{"compound": "amorphous InGaZnO4 of low density (5.24 g/cm³)", "system": "O atom (bonded to 1 In and 2 Ga at 1.81 to 2.20 Å), defect-free, quenched sample 3", "method": "r2SCAN with semicore states", "remark": "such values missed their lab check; a learned potential made the glass; the sign means little, as η is near 1", "quadrupole coupling C_Q of ¹⁷O [MHz]": 4.74}